First-principles data

HISS gives GdCoPbSi2 (C2, no. 5) a theoretical VBM–CBM gap of 0.00 eV.
HSE06 hybrid DFT gives AuCuBr6 (R-3, no. 148) ((0001) in-plane biaxial strain of -1%) a theoretical lowest direct bandgap of 0.393 eV.
TASK predicts that ilmenite-type ZnSnO3 (-2% [0001] uniaxial strain) (remark: doubtful) has a hole eff. mass (directional harmonic avg.) of 3.252 m_0.
r2SCAN meta-GGA predicts that Fe6ZnGe (P4/mmm, no. 123) has a net magnetic moment μ of 1.84 μ_B/atom.